Calculated properties

Compound	Space group	Case	experiment	Method	Remark	Result
Ga3AlZnCdO8	R3m	-	-	DFT-PBEsol	-	formation energy from the elements -2.0 eV per atom
K4IBr2Cl	I4/mmm	-	-	DFT-r2SCAN	doubtful: the cell and its end members may not have kept one structure	mixing energy relative to K4Br3Cl and K4I3Cl in the Im-3m structure 12.63 meV atom⁻¹
W2S3Se	P3m1	neutral W-on-Se antisite, 24-atom cell, from the pure elements	-	rev-vdW-DF2	-	E_f 5.7 eV
beta-Si3N4	-	neutral oxygen in an interstitial position, 28-atom cell, N-rich	-	BLYP	doubtful: it includes the strain energy of another functional's geometry	E_f 1.8 eV
NiSi2	Fm-3m	-	-	LDA (VWN)	-	density of states within about 0.2 eV of the Fermi energy 0.291 states/eV per atom; Fermi velocity averaged over the Fermi surface 6.815 10⁵ m/s
CuAl2-type NiTa2	I4/mcm	(101) slab, 9.4 Å film	bulk NiTa2 (C16, I4/mcm): band gap = 0 eV (a metal, no gap)	DFT-PBE	-	calculated energy gap 0.0 eV
Ga2TeSSe	Cc	-	-	DFT-PBEsol	-	formation energy from the elements -0.5 eV per atom
Ru2Cl3Br3	Amm2	-	-	rev-vdW-DF2	doubtful	density of states within about 0.4 eV of the Fermi energy 0.572 states/eV per atom